At the LAK on r2SCAN geometries level, Si (Fd-3m) with Be on 0.781% of the Si sites (3.9×10²⁰ cm⁻³) (periodic array of neutral dopants, at the undoped r2SCAN lattice, no spin-orbit coupling) (remark: not checked against measurements) shows a shift on doping of the lowest level into which the valence band edge splits of -0.375 eV, a spectral weight of the lowest level into which the valence band edge splits of 15 %, a shift on doping of the second-lowest level into which the valence band edge splits of 0.156 eV and a spectral weight of the second-lowest level into which the valence band edge splits of 84 %. At the LAK on r2SCAN geometries level, InGaZnO4 (R3m) with I on 6.25% of the O sites (3.1×10²¹ cm⁻³) (crystal with Ga and Zn in separate layers, periodic array of neutral dopants, site beside 1 Ga and 3 Zn, at the undoped r2SCAN lattice, no spin-orbit coupling) (remark: not checked against measurements; the structure may be peculiar to so small a cell; its carriers are neither clearly free nor bound; the valence band edge is ill-defined) shows a shift on doping of the lowest level into which the valence band edge splits of -0.556 eV, a spectral weight of the lowest level into which the valence band edge splits of 21 %, a shift on doping of the second-lowest level into which the valence band edge splits of 0.066 eV and a spectral weight of the second-lowest level into which the valence band edge splits of 35 %. At the r2SCAN on r2SCAN+rVV10 geometries level, Te-site-doped 2H-MoTe2 (P63/mmc) with an atomic ratio P/(Te + P) of 1.56% (4.1×10²⁰ cm⁻³) (layered crystal in bulk form, neutral dopant superlattice, r2SCAN+rVV10 cell parameters of the undoped host, SOC excluded) (remark: not checked against measurements; its carriers are neither clearly free nor bound; the valence band edge is ill-defined) shows a shift on doping of the lowest level into which the valence band edge splits (minority spin) of -0.174 eV, a spectral weight of the lowest level into which the valence band edge splits (minority spin) of 49 %, a shift on doping of the second-lowest level into which the valence band edge splits (minority spin) of 0.257 eV and a spectral weight of the second-lowest level into which the valence band edge splits (minority spin) of 49 %. According to LAK on r2SCAN geometries, 4H-SiC (P63mc) with V on 2.78% of the C sites (1.3×10²¹ cm⁻³) (periodic array of neutral dopants, site beside 4 Si (hexagonal), at the undoped r2SCAN lattice, site symmetry m, no spin-orbit coupling) (remark: not checked against measurements; another form is close in energy, and other methods may prefer it) has a shift on doping of the lowest level into which the valence band edge splits (majority spin) of -0.147 eV, a spectral weight of the lowest level into which the valence band edge splits (majority spin) of 41 %, a shift on doping of the second-lowest level into which the valence band edge splits (majority spin) of -0.106 eV and a spectral weight of the second-lowest level into which the valence band edge splits (majority spin) of 41 %. At the TASK on r2SCAN+rVV10 geometries level, HfS2 (P-3m1) with P on 5.56% of the S sites (1.7×10²¹ cm⁻³) (bulk layered crystal, periodic array of neutral dopants, at the undoped r2SCAN+rVV10 lattice, no spin-orbit coupling) (remark: not checked against measurements) shows a shift on doping of the lowest level into which the valence band edge splits (minority spin) of -0.243 eV, a spectral weight of the lowest level into which the valence band edge splits (minority spin) of 40 %, a shift on doping of the second-lowest level into which the valence band edge splits (minority spin) of 0.571 eV and a spectral weight of the second-lowest level into which the valence band edge splits (minority spin) of 50 %. At the TASK on r2SCAN geometries level, heavily lead-doped 3C-SiC (F-43m, doping concentration 3.0×10²¹ cm⁻³, 6.25% Si-site substitution) (neutral dopants arranged periodically, fixed undoped r2SCAN cell, without spin-orbit interaction) (remark: not checked against measurements) shows a shift on doping of the lowest level into which the valence band edge splits of -0.881 eV, a spectral weight of the lowest level into which the valence band edge splits of 10 %, a shift on doping of the second-lowest level into which the valence band edge splits of 0.056 eV and a spectral weight of the second-lowest level into which the valence band edge splits of 82 %. According to HSE06 on r2SCAN geometries, 4H-SiC (P63mc) with Tl on 1.56% of the C sites (7.6×10²⁰ cm⁻³) (periodic array of neutral dopants, site beside 4 Si (hexagonal), at the undoped r2SCAN lattice, site symmetry 3m, no spin-orbit coupling) (remark: not checked against measurements; another form is close in energy, and other methods may prefer it) has a shift on doping of the lowest level into which the valence band edge splits (majority spin) of -0.123 eV, a spectral weight of the lowest level into which the valence band edge splits (majority spin) of 86 %, a shift on doping of the second-lowest level into which the valence band edge splits (majority spin) of 1.613 eV and a spectral weight of the second-lowest level into which the valence band edge splits (majority spin) of 9 %. According to TASK on r2SCAN geometries, MgZnO2 (Pmc2₁) with 12.5% Hf substitution for Zn (2.6×10²¹ cm⁻³) (long-range-ordered alloy, regularly spaced neutral dopants, constrained to the pristine r2SCAN cell, no SO coupling) (remark: not checked against measurements; the host is distorted throughout the cell) has a shift on doping of the lowest level into which the valence band edge splits of -0.496 eV, a spectral weight of the lowest level into which the valence band edge splits of 13 %, a shift on doping of the second-lowest level into which the valence band edge splits of -0.125 eV and a spectral weight of the second-lowest level into which the valence band edge splits of 49 %. At the HSE06 on r2SCAN geometries level, Sn-doped diamond (Fd-3m) with [Sn] = 1.4×10²¹ cm⁻³ (0.781 at.% on C sites) (neutral dopants arranged periodically, fixed undoped r2SCAN cell, without spin-orbit interaction) (remark: not checked against measurements) shows a shift on doping of the lowest level into which the valence band edge splits of -0.580 eV, a spectral weight of the lowest level into which the valence band edge splits of 38 %, a shift on doping of the second-lowest level into which the valence band edge splits of 0.416 eV and a spectral weight of the second-lowest level into which the valence band edge splits of 59 %. At the HSE06 on r2SCAN geometries level, Zn2SnO4 (P4122), with 6.25% of O replaced by F (3.1 × 10^21 cm^-3) (ordered neutral dopants, site coordinated by 3 Zn + 1 Sn, undoped-host r2SCAN lattice, point symmetry 1, no SOC) (remark: not checked against measurements; another form is close in energy, and other methods may prefer it) shows a shift on doping of the lowest level into which the valence band edge splits of -0.046 eV, a spectral weight of the lowest level into which the valence band edge splits of 44 %, a shift on doping of the second-lowest level into which the valence band edge splits of 0.052 eV and a spectral weight of the second-lowest level into which the valence band edge splits of 30 %. At the r2SCAN level, Si3Ge (P-4m2) with In on 0.521% of the Si sites (1.9×10²⁰ cm⁻³) (ordered alloy, periodic array of neutral dopants, site beside 2 Si and 2 Ge, at the undoped r2SCAN lattice, site symmetry mm2, no spin-orbit coupling) (remark: not checked against measurements; another form is close in energy, and other methods may prefer it) shows a shift on doping of the lowest level into which the valence band edge splits of -0.194 eV, a spectral weight of the lowest level into which the valence band edge splits of 16 %, a shift on doping of the second-lowest level into which the valence band edge splits of 0.071 eV and a spectral weight of the second-lowest level into which the valence band edge splits of 83 %. At the TASK on r2SCAN geometries level, Zn2SnO4 (P4122), with 25% of Sn replaced by Ta (3.1 × 10^21 cm^-3) (neutral dopants arranged periodically, fixed undoped r2SCAN cell, without spin-orbit interaction) (remark: not checked against measurements; dopant states pin the Fermi level, so the carrier count is an estimate) shows a shift on doping of the lowest level into which the valence band edge splits of -0.354 eV, a spectral weight of the lowest level into which the valence band edge splits of 20 %, a shift on doping of the second-lowest level into which the valence band edge splits of -0.124 eV, a spectral weight of the second-lowest level into which the valence band edge splits of 53 %, a shift on doping of the third-lowest level into which the valence band edge splits of 0.053 eV and a spectral weight of the third-lowest level into which the valence band edge splits of 22 %.